Calculated properties

crystal, case, theory, remark, "core-level Hf 4f7/2 binding energy (from the vacuum level of the adsorbate-free surface, calibrated to one measured line) [eV]"
"hydroxylated monoclinic HfO2(-111), with 2.3 terminal OH, 2.3 bridging OH and 2.3 H2O per nm²", "surface Hf atom (bonded to 6 O, and to O of the adsorbate; 2.0 Å below the adsorbate-free surface's top heavy atom) beside intact adsorbed iPrOH, coverage 0.76 per nm²", PBEsol ΔSCF on r2SCAN+rVV10 geometries, "its lab check passed, but had no case like this; its calibration, in a metal, may not carry over; less sure for a transition metal in a compound", 20.77